Compound; Symmetry; Theory; Remark; me* [m0]
CsKRbBiF₆; R3; r2SCAN+D3(BJ)-ATM; -; 2.11
Fr2SbIBr4; I4mm; HSE06 hybrid DFT; doubtful; 1.68